DFT results

Within r²SCAN+U, Co3Cr4(PO4)6 (P-1) is found to have a rms displacement along one axis at 298 K (Co) of 0.075 Å, a rms displacement along one axis at 298 K (Cr) of 0.058 Å, a rms displacement along one axis at 298 K (P) of 0.058 Å and a rms displacement along one axis at 298 K (O) of 0.081 Å.
titanium trisulphide (P2_1/m) was studied in r²SCAN+rVV10, where its rms displacement along one axis at 298 K (Ti) equals 0.081 Å and its rms displacement along one axis at 298 K (S) equals 0.098 Å.